Computed values

We ran SevenNet-l3i5 (machine-learned potential) on the Th-In compound Th2In [I4/mcm, #140] and found that its enthalpy of formation is -0.19 eV/atom. When Pb2Bi2Te5 [P-3m1] is calculated with rVV10, the enthalpy of formation is -0.25 eV/atom. In the lab, it shows a formation enthalpy of -225 kJ/mol. When AsBNP [P3m1] is calculated with r2SCAN, the enthalpy of formation is 0.28 eV/atom. We ran PBE on GeMgN2 [R3m, #160] and found that its enthalpy of formation is -0.33 eV/atom. When Sr2ZrTiO6 (strontium zirconium titanium oxide) [Pmm2, #25] is calculated with SevenNet-l3i5+D3(BJ) (machine-learned potential), the enthalpy of formation is -3.24 eV/atom. When Au3NbSSe3 [R3m, #160] is calculated with SevenNet-l3i5 (machine-learned potential), the enthalpy of formation is -0.37 eV/atom. When orthorhombic perovskite HfO3Sr [Pnma, #62] is calculated with PBE (remark: doubtful: it includes the strain energy of another functional's geometry), the enthalpy of formation is -3.47 eV/atom. In the lab, HfO3Sr (Pnma) shows a formation enthalpy of -426.26 kcal/mol (298 K). We ran PBEsol on AsGa2P [P3m1, #156] (P3m1 order with 17% unlike pairs) and found that its enthalpy of formation is -0.35 eV/atom.